{"compound": "Mn2CoIn", "space_group": "F-43m", "system": "neutral In-on-Mn antisite (next to 4 Co and 4 Mn), 32-atom cell, from the pure elements", "method": "DFT-PBEsol", "remark": "doubtful", "energy of formation [eV]": 0.89}
{"compound": "TiNb2Ba3O9", "space_group": "P-3m1, #164", "system": "neutral Ba vacancy defect (site 1 of 2), 30-atom cell, from the pure elements", "method": "DFT-PBEsol", "energy of formation [eV]": 3.73}
{"compound": "Al2GaCuRh2Hf3", "space_group": "Cm, #8", "system": "neutral Hf vacancy defect (site 2 of 2), 27-atom cell, from the pure elements", "method": "DFT-r2SCAN", "energy of formation [eV]": 3.54}
{"compound": "VNb2HfN4", "space_group": "P3m1, #156", "system": "neutral N vacancy defect (next to 3 Hf, 1 N and 3 V), 32-atom cell, from the pure elements", "method": "DFT-HSE06", "remark": "doubtful: it includes the strain energy of another functional's geometry", "energy of formation [eV]": 2.61}
{"compound": "NiAgAl3", "space_group": "P3m1", "system": "neutral Ag vacancy, 45-atom cell, from the pure elements", "method": "DFT-r2SCAN", "energy of formation [eV]": 0.55}
{"compound": "AlCuCo", "space_group": "P2_1/m, #11", "system": "neutral Co vacancy defect, 24-atom cell, from the pure elements", "method": "DFT-HSE06", "remark": "doubtful: it includes the strain energy of another functional's geometry", "energy of formation [eV]": 1.52}
{"compound": "Zn8S4Se3Te", "space_group": "Pmm2, #25", "system": "neutral Se antisite on the S site (site 2 of 2), 32-atom cell, from the pure elements", "method": "DFT-r2SCAN", "energy of formation [eV]": 0.25}
{"compound": "AlInLa", "space_group": "P31m, #157", "system": "neutral In vacancy defect, 27-atom cell, from the pure elements", "method": "DFT-HSE06", "remark": "doubtful: it includes the strain energy of another functional's geometry", "energy of formation [eV]": 1.96}
{"compound": "KNaIn2I4", "space_group": "P2/m", "system": "neutral Ar interstitial, 32-atom cell, from the pure elements", "method": "WC", "remark": "doubtful: it includes the strain energy of another functional's geometry", "energy of formation [eV]": 0.48}
{"compound": "Ba4MnTaO8", "space_group": "Cmmm", "system": "neutral H interstitial, 28-atom cell, from the pure elements", "method": "mBEEF", "remark": "doubtful: it includes the strain energy of another functional's geometry", "energy of formation [eV]": 0.43}
{"compound": "Si5C3", "space_group": "I-42m, #121", "system": "neutral C vacancy defect (site 1 of 2), 40-atom cell, C-rich", "method": "DFT-PBEsol", "remark": "doubtful", "energy of formation [eV]": 2.74}
{"compound": "Co5Ru4NbTa2", "space_group": "Pm, #6", "system": "neutral Ta vacancy defect (next to 6 Co and 6 Ru), 24-atom cell, from the pure elements", "method": "rVV10", "remark": "doubtful: it includes the strain energy of another functional's geometry", "energy of formation [eV]": 3.41}
{"compound": "Au6Pd", "space_group": "P4/mmm, #123", "system": "neutral Pd vacancy defect, 28-atom cell, Au-rich", "method": "DFT-PBEsol", "energy of formation [eV]": 1.25}
{"compound": "Ca2Rh4InSb3", "space_group": "P-4m2", "system": "neutral Rh vacancy (site 2 of 3), 30-atom cell, from the pure elements", "method": "BEEF-vdW", "remark": "doubtful: it includes the strain energy of another functional's geometry", "energy of formation [eV]": 0.91}
{"compound": "BiSb5Se3Te6", "space_group": "P3m1", "system": "neutral Se interstitial, 45-atom cell, from the pure elements", "method": "r²SCAN+rVV10", "remark": "doubtful: it includes the strain energy of another functional's geometry", "energy of formation [eV]": 1.15}
{"compound": "Al4Ga4N7P", "space_group": "Cm, #8", "system": "neutral P antisite on the Ga site (site 3 of 4), 32-atom cell, from the pure elements", "method": "optB88-vdW", "remark": "doubtful: it includes the strain energy of another functional's geometry", "energy of formation [eV]": 3.38}
{"compound": "Sn2Pt2NbSc", "space_group": "Pmn2_1, #31", "system": "neutral Sn antisite on the Pt site (next to 1 Nb, 3 Sc and 4 Sn), 24-atom cell, from the pure elements", "method": "DFT-HSE06", "remark": "doubtful: it includes the strain energy of another functional's geometry", "energy of formation [eV]": 6.11}
{"compound": "Al3CuCo", "space_group": "R3m, #160", "system": "neutral Al vacancy defect (next to 9 Al and 3 Cu), 35-atom cell, from the pure elements", "method": "DFT-r2SCAN", "remark": "doubtful", "energy of formation [eV]": 0.98}
{"compound": "In3Al3P2As4", "space_group": "C222", "system": "neutral Al vacancy (next to 4 As), 24-atom cell, from the pure elements", "method": "DFT-r2SCAN", "energy of formation [eV]": 4.36}
{"compound": "Ga5In2P6As", "space_group": "P1, #1", "system": "neutral Ga vacancy defect (site 1 of 5), 42-atom cell, from the pure elements", "method": "SCAN+rVV10", "remark": "doubtful: it includes the strain energy of another functional's geometry", "energy of formation [eV]": 4.41}
{"compound": "Pb5SnS5Te", "space_group": "P3m1", "system": "neutral Sn-on-Pb antisite (site 5 of 5), 36-atom cell, from the pure elements", "method": "DFT-HSE06", "remark": "doubtful: it includes the strain energy of another functional's geometry", "energy of formation [eV]": 0.31}
{"compound": "LiOH", "space_group": "P4/nmm, #129", "system": "neutral Li self-interstitial, 48-atom cell, from the pure elements", "method": "DFT-PBEsol", "remark": "doubtful: it includes the strain energy of another functional's geometry", "energy of formation [eV]": 0.64}
{"compound": "MnV5Si2", "space_group": "P-4m2, #115", "system": "neutral vanadium vacancy defect (site 2 of 2), 32-atom cell, from the pure elements", "method": "r²SCAN-L", "remark": "doubtful: it includes the strain energy of another functional's geometry", "energy of formation [eV]": 2.66}
{"compound": "MoTiCN", "space_group": "P-3m1, #164", "system": "neutral Ti vacancy defect (next to 6 N), 32-atom cell, from the pure elements", "method": "OFR2", "remark": "doubtful: it includes the strain energy of another functional's geometry", "energy of formation [eV]": 2.59}
{"compound": "TiHf5NbC7", "space_group": "Cm", "system": "neutral C vacancy (site 5 of 7), 42-atom cell, from the pure elements", "method": "DFT-PBEsol", "energy of formation [eV]": 1.15}
{"compound": "CuPdHf4", "space_group": "Cmmm, #65", "system": "neutral Cu vacancy defect, 36-atom cell, from the pure elements", "method": "DFT-r2SCAN", "energy of formation [eV]": 1.29}
{"compound": "NbCr", "space_group": "Pm-3m", "system": "neutral Nb vacancy, 32-atom cell, Cr-rich", "method": "r²SCAN-L", "remark": "doubtful: it includes the strain energy of another functional's geometry", "energy of formation [eV]": 4.70}
{"compound": "SnPdS4", "space_group": "C2/m, #12", "system": "neutral S antisite on the Sn site, 36-atom cell, from the pure elements", "method": "DFT (LDA)", "remark": "doubtful: it includes the strain energy of another functional's geometry", "energy of formation [eV]": 2.51}
{"compound": "Ti2TaNi2Al5", "space_group": "P4/mbm", "system": "neutral Al vacancy (next to 4 Al, 4 Ni and 4 Ti), 40-atom cell, from the pure elements", "method": "DFT-r2SCAN", "energy of formation [eV]": 1.56}
{"compound": "Fe4CoPdNi2", "space_group": "Pm", "system": "neutral Pd vacancy (next to 2 Co, 8 Fe and 3 Pd), 48-atom cell, from the pure elements", "method": "vdW-DF2", "remark": "doubtful: it includes the strain energy of another functional's geometry", "energy of formation [eV]": 0.62}
{"compound": "AlY6Sb2", "space_group": "P-62m, #189", "system": "neutral Y vacancy defect (11-fold site), 27-atom cell, from the pure elements", "method": "DFT-r2SCAN", "energy of formation [eV]": 1.80}
{"compound": "Sn2SrCs2Se4", "space_group": "C2/m, #12", "system": "neutral Se vacancy defect (7-fold site), 27-atom cell, from the pure elements", "method": "DFT-HSE06", "energy of formation [eV]": 2.72}